DFT results

r2SCAN0 gives orthorhombic In7P3As3Sb [No. 44] a calculated maximum gap around the Fermi energy of 1.218 eV and a calculated HOMO-LUMO gap of 1.218 eV. rVV10 predicts that a free-standing 2D crystal of monoclinic TaGaOCl4 [No. 5] (2 layers) has a valence band maximum below the vacuum level of 7.2 eV. PET-MAD-S 1.6 (machine-learned potential) predicts that the point defect Sn_{Mg}^{0} (next to 3 Mg, 1 Sn and 12 Zn) in trigonal Mg3Zn8Sn [No. 156] (36-atom cell, from the pure elements) has a defect formation energy of 1.0 eV. MACE-MPA-0 (machine-learned potential) predicts that the (11-20) trigonal PdAuNiSn2 surface [No. 156] (4.4 Å film) has a surface formation energy of 0.7 J/m^2. r2SCAN gives the (100) surface of CaScSe2 [P4/nmm] (9.9 Å film) an E_vac − E_F of 2.7 eV. HSE06 predicts that the point defect C_{i}^{0} in monoclinic TaW2MoSi8 [No. 12] (36-atom cell, from the pure elements) (remark: doubtful: it includes the strain energy of another functional's geometry) has a defect formation energy of 4.0 eV. r2SCAN-L predicts that hexagonal Ti2Sn [No. 194] (remark: doubtful: it includes the strain energy of another functional's geometry) has a formation energy of -0.3 eV per atom. HSE06 gives a vanadium-on-cobalt substitution (6-fold site) in cubic Hf4Co7Ge6 [No. 229] (1 in 14) a density of states N(E) averaged over approximately E_F ± 0.4 eV of 0.300 states/eV per atom.